Relaxed structures from a DFT study of interstitial H in amorphous In-Y oxide (In:Y = 5:1)

They can include metastable forms and reference structures, such as a clean host or a free molecule. Learned potentials proposed many of the starting structures, and made any amorphous part.

A periodic cell (In50O90Y10), relaxed in r2SCAN:
150
Lattice="12.6419 0 0 0 12.6419 0 0 0 12.6419" pbc="T T T"
O 4.21 10.332 0.034
O 9.648 12.586 -0.001
O 5.218 0.353 0.066
Y 6.195 9.081 0.149
In 9.752 10.508 0.142
In 12.15 8.126 0.19
In 7.335 12.609 0.262
In 11.21 4.76 0.358
O 2.235 2.458 0.509
O 7.637 7.343 0.468
In 4.401 2.215 0.631
In 2.825 7.328 0.576
O 3.54 5.206 0.728
O 12.467 1.161 0.762
O 1.444 8.87 0.775
O 10.925 6.684 1.098
In 10.437 1.359 1.284
Y 5.734 5.841 1.254
O 9.91 3.499 1.357
In 1.696 4.308 1.433
O 4.642 7.898 1.37
O 8.079 1.44 1.592
In 7.75 3.51 1.621
O 6.478 11.165 1.638
O 2.108 11.443 1.809
In 4.407 11.678 1.84
In 1.54 0.861 1.903
O 9.445 9.451 1.947
O 5.573 3.439 1.966
O 1.59 6.393 2.024
O 3.693 1.006 2.271
O 12.331 4.342 2.407
In 8.76 7.398 2.387
O 7.557 5.609 2.571
O 12.098 8.589 2.561
O 6.904 8.585 2.792
In 12.237 6.512 2.944
Y 1.161 9.866 3.144
In 7.777 10.447 3.114
O 10.467 1.689 3.338
O 9.249 11.888 3.344
O 2.613 3.916 3.421
In 10.309 3.885 3.517
In 4.933 8.423 3.469
O 12.127 11.358 3.487
O 4.945 6.229 3.559
In 10.711 9.866 3.739
In 8.239 1.177 3.752
O 1.014 1.592 3.798
Y 4.489 2.424 3.842
O 8.22 3.381 3.796
O 10.237 6.156 3.788
O 4.51 10.625 3.756
O 6.194 0.898 3.9
In 2.854 6.029 3.876
O 2.747 8.32 4.169
In 6.834 4.965 4.439
In 0.752 3.62 4.519
O 9.101 8.586 4.487
In 10.971 0.133 4.648
O 0.78 5.88 4.593
O 1.662 10.858 5.099
In 5.562 12.026 5.122
In 1.676 0.262 5.244
O 3.708 0.779 5.208
O 11.407 3.728 5.226
O 7.298 10.764 5.222
O 5.315 3.85 5.269
O 12.14 8.766 5.315
In 10.491 7.367 5.589
O 5.3 8.589 5.631
O 9.08 0.855 5.706
In 3.355 9.796 5.742
O 10.448 10.946 5.906
O 3.033 6.018 6.044
O 6.953 6.43 6.012
In 7.538 8.653 6.027
O 12.417 0.307 6.153
Y 1.085 7.317 6.318
In 4.883 6.751 6.568
O 1.076 3.501 6.711
In 8.639 11.591 6.71
O 7.771 3.792 6.801
Y 12.5 10.566 6.775
O 4.597 11.136 6.826
O 6.061 0.959 7.016
O 11.815 6.517 6.961
In 5.719 3.344 7.247
In 11.758 4.424 7.168
O 9.094 7.551 7.177
O 1.917 9.184 7.225
In 3.992 0.62 7.322
In 8.972 2.179 7.358
O 2.019 0.068 7.511
O 3.663 2.77 7.684
In 2.647 4.672 7.707
In 8.185 5.651 7.683
O 7.518 9.929 7.818
O 10.95 2.465 7.893
Y 0.256 1.514 8.018
O 4.975 5.321 8.117
O 4.543 8.06 8.333
O 8.594 0.27 8.363
O 10.067 5.19 8.353
O 1.655 6.527 8.413
O 11.777 9.16 8.39
In 5.402 10.037 8.521
Y 10.841 7.285 9.044
O 12.466 12.042 8.954
In 6.597 0.669 9.118
O 5.953 2.686 9.208
O 12.494 4.294 9.216
Y 2.386 8.519 9.316
O 4.272 0.496 9.465
O 8.771 2.728 9.542
O 3.6 10.448 9.586
In 1.924 11.986 9.563
O 7.41 5.64 9.671
In 5.725 6.897 9.654
In 3.618 2.429 9.825
O 1.556 1.666 9.891
In 10.567 3.735 9.853
O 2.654 4.337 9.877
O 6.338 11.399 9.886
In 8.111 9.823 10.004
In 11.776 10.359 10.088
O 9.807 11.058 10.25
Y 9.616 0.65 10.435
In 0.916 5.661 10.353
O 9.236 8.03 10.352
O 6.294 8.779 10.417
O 1.203 10.048 10.499
In 7.119 3.338 10.754
O 12.281 7.274 10.854
O 11.208 2.079 11.046
O 7.509 1.137 11.132
O 2.577 6.942 11.142
In 4.548 11.751 11.099
In 3.865 5.12 11.328
O 10.106 5.175 11.299
O 4.752 3.183 11.475
In 8.412 6.37 11.459
O 5.399 6.431 11.647
O 2.467 12.379 11.573
In 0.585 2.168 11.681
O 7.805 10.489 12.113
O 0.483 4.379 12.18
O 11.627 10.011 12.211
O 7.357 4.501 12.437
In 1.996 10.588 12.446
